Computed values

At the vdW-DF2 level, CF3COOH/Co(0001), clean surface (associative (non-dissociative) adsorption at 1.19 nm⁻²) shows a shortest bond length between an C atom of the adsorbate and an Co atom of the surface of 1.99 Å.